Simulation summary

At the DFT-r2SCAN level, Sr₂Pb₅Cu₂S₈ (P1̄) shows a density of 6.25 g/cm³, an energy above competing phases of 35 meV/atom and a cohesive energy of 3.86 eV/atom. At the DFT-r2SCAN level, KClF (I4/mmm) shows a formation energy of -2.02 eV/atom. According to DFT-r2SCAN, La₃AcSi₄O₁₃ (P1̄) has a formation energy of -3.38 eV/atom. At the DFT-r2SCAN level, Sc₂Pt₂SnSb (P4̄m2) (slab: large) (remark: −1.83 eV on another face) shows an adsorption energy of O by r2SCAN of -1.52 eV. According to the study of adsorption in HSE06 (starting from r2SCAN's structures), the (11-21) surface of CuAg5 (P-62m) has an adsorption energy of CO by HSE06 of -0.60 eV. At the DFT-r2SCAN level, the TaRe₂ (103) surface (I4/mmm) shows a surface energy of 2.99 J/m2. According to DFT-HSE06, Ca₃Cu₁₂BeO₁₆ (Fmm2) has a volume of 10.6 Å³/atom. According to DFT-r2SCAN, sodium magnesium phosphate (NaMgPO₄) (Pnma) has a bulk modulus of 99 GPa. According to DFT-HSE06, CsCuWTe₄ (I4̄) has a theoretical band gap of 1.23 eV. According to DFT-HSE06, LaZnSbO (R3̄m) has a net magnetic moment of 0.00 μB/atom. According to DFT-r2SCAN, a neutral Vac_{Bi} center in BiFeCl₄ (Pban) (Bi-rich) has a formation energy of 0.24 eV. According to DFT-HSE06, K₁₆Hg₅Te₈ (P4/mmm) has a theoretical band gap of 1.44 eV. According to r2SCAN+rVV10, the (102) surface of Ca2PbSnTe4 (P4/mmm) has a surface energy of 0.52 J/m2. At the DFT-r2SCAN level, the (110) surface of Ti2RuBe (P4/mmm) shows a work function of 4.53 eV. According to DFT-PBEsol, interstitial C in Ni12Si3Sb (Im-3m) has a binding energy of one added C atom of -1.71 eV, a volume that one added C atom takes up of 9.2 Å³ and a change of the cell's net moment with one C atom added of 0.00 μB. According to a learned potential, on a structure that the potential relaxed and DFT didn't, TiVGe (P4/nmm) has a volume by a learned potential, on a structure that it relaxed and DFT didn't of 15.02 Å³ per atom, a formation energy by a learned potential, on a structure that it relaxed and DFT didn't of -0.578 eV per atom and an energy above rivals by a learned potential, on a structure that it relaxed and DFT didn't of -8 meV per atom. According to r2SCAN+rVV10, TiNi₁₂In₂Ga₁₃ (F4̄3m) has a theoretical band gap of 0.00 eV. At the HSE06+D3 level, a neutral Vac_{O} center in phosphorus trioxide (P₂O₃) (P2₁) shows an energy of a vacancy of the most electronegative element of 2.80 eV and a change of the net moment by a vacancy of 0.00 μB. At the r2SCAN+rVV10 level, 2H-tantalum disulfide (P6₃/mmc) (remark: the magnetic order is undecided) shows a largest atomic moment of 0.30 μB and a size of the spin polarisation at Fermi level of 52 %. At the DFT-r2SCAN level, indium borate (InBO₃) (R3) shows a density of 5.45 g/cm³, an energy above competing phases of 30 meV/atom and a cohesive energy of 5.68 eV/atom. At the DFT-r2SCAN level, Mg6Zn5In2Sb2O18F2 (I-4) shows a formation energy of -2.21 eV/atom. According to DFT-r2SCAN, HgZn₃Te₄ (I4̄2m) has a density of 6.25 g/cm³, an energy above competing phases of 6 meV/atom and a cohesive energy of 2.21 eV/atom. At the the study of a defect in HSE06 (with r2SCAN's lattice and size correction) level, a Hᵢ center in wurtzite boron arsenide (P6₃mc) shows a formation energy of interstitial H⁺ at the valence-band top, from H2 gas, by HSE06 of 2.63 eV. At the DFT-HSE06 level, AlVSiO₆ (I4̄2d) shows a theoretical least direct gap of 3.25 eV. According to DFT-HSE06, Na3CaBiO5 (C2/m) has a theoretical least direct gap of 3.13 eV and a theoretical band gap with spin-orbit coupling of 3.08 eV. At the r2SCAN+U level, perovskite thallium manganese fluoride shows a net magnetic moment of 0.00 μB/atom. According to DFT-r2SCAN, VPt₂N (R3m) has a density of 15.63 g/cm³, an energy above competing phases of 81 meV/atom, a cohesive energy of 5.80 eV/atom and a states at Fermi level of 0.84 per eV per atom. According to derived from HSE06, and from the study of doping limits (r2SCAN, against HSE06's band edges), Mg₂GaGe₂P₅ (C222₁) has a span between the two doping limits of 0.49 eV. According to r2SCAN+rVV10, Cs₂GeSe₃ (C2/m) has a bulk modulus of 15 GPa. According to DFT-r2SCAN, Re₃TcGa₂Al₂Si₄ (P4mm) has a formation energy of -0.48 eV/atom. According to DFT-r2SCAN, NaRh₅P₃ (P4/nmm) has a density of 7.71 g/cm³, an energy above competing phases of 24 meV/atom, a cohesive energy of 5.07 eV/atom and a states at Fermi level of 0.36 per eV per atom. At the DFT-r2SCAN level, LuBiSc₂(BO₃)₄ (P1) shows a volume of 11.3 Å³/atom.